First-principles data

| compound | symmetry | system | functional | direction-averaged surface stress (tensile positive) [N/m] |
|---|---|---|---|---|
| PtGaTaO6 | P42nm | (110) surface, ending in 3 O over Pt2Ga2Ta2O6 | r2SCAN | 1.5 |
| CHoRu2Si | Cmcm | (001) face, terminated by a half layer of HoSi, with Ru beneath | r2SCAN | 1.6 |